Computed values

Calculations on gaseous n-Si4H10 (name: tetrasilane) with binary-encounter-Bethe (BEB) theory on Hartree-Fock orbitals with an ωB97M-V threshold (remark: not checked against measurements) yield a total EI cross section (70 eV) of 16.7 Å², a total EI cross section (100 eV) of 15.4 Å², a total EI cross section (200 eV) of 11.3 Å², a total EI cross section (500 eV) of 6.20 Å² and a total EI cross section (1000 eV) of 3.65 Å².
With rev-vdW-DF2, we obtain for the reaction SiOCH(CH2N(CH3)2)(CH3)* → dmap* + Si* on Ni/Si-terminated NiSi(111) (dmap: 1-dimethylamino-2-propoxide) (remark: this method missed its lab check; a lower path, on which other bonds change too, may exist; a much lower path may exist) an activation barrier relative to the adsorbed reactant of 1.16 eV.